r2SCAN+rVV10 gives Ac2Th2O7 in Fd-3m a magnetic moment per atom of 0.0 μB per atom.
r²SCAN gives ScPaHf23Si7O64 in #1 a calculated E_gap of 4.1 eV.
Measurements on FePd (disordered fcc, Fm-3m) find a saturation moment per atom of 1.5 μB (298 K, atomically disordered). r²SCAN predicts that L10 FePd has a magnetic moment per atom of 1.7 μB per atom.
HSE gives KCuZrTeSe2 in P21/m a calculated minimum direct band gap of 0.39 eV and a calculated band gap in the presence of spin-orbit coupling of 0.28 eV.
r²SCAN gives CsScIr5Si2 in #123 a bulk modulus B_0 of 79 GPa.
r²SCAN predicts that ZnSc4Hf(AsO4)6 in #44 has an energy relative to the most stable decomposition products of 14 meV per atom and an atomization energy per atom of 5.35 eV per atom.
r²SCAN predicts that a neutral vacancy on the vanadium sublattice in KTl3Cr2V2Cl10F2 in #1 has a vacancy-induced change in total magnetic moment of 1 Bohr magnetons.
HSE predicts that TaSbO5 in #5 has a calculated minimum direct band gap of 4.35 eV, a mass density of 7.73 g cm⁻³ and an energy relative to the most stable decomposition products of -8 meV per atom.